According to DD-RSH-CAM, a H-for-S substitution ($\mathrm{H_{S}}$) in Ge$_4$Se$_3$S in P$\bar{1}$, no. 2 (chemically ordered alloy) has a distance between H and its nearest neighbor Ge in the +1 charge state of 1.80 Å, a hydrogen displacement from the lattice site in the +1 charge state of 0.94 Å, a distance between H and its nearest neighbor Ge in the -1 charge state of 1.60 Å and a hydrogen displacement from the lattice site in the -1 charge state of 1.05 Å.